DFT results

Crystal  Case  Functional  Remark  ΔE‡ relative to the adsorbed reactants [eV]  Transition-state energy minus the sum of the isolated reactant energies [eV]  E_a (reverse) [eV]  Effective barrier (largest energy rise from an earlier to a later state along the pathway) [eV]
(101)-oriented SiO₂ in the alpha-cristobalite phase with 4.9 surface F atoms per nm²  etch step (*O)2SiF2 + Cl2(g) → (*O)SiClF2 + *OCl (Cl2 breaking the Si-O back bond; once the site has reacted with 1 HF), simulation cell of 1.63 nm²  HSE06-D3(BJ)//r2SCAN+rVV10 with a ωB97M-V cluster correction  r2SCAN+rVV10 missed its lab check on barriers; a higher saddle may lie on the way; a lower path may exist  3.36  3.10  1.98  3.36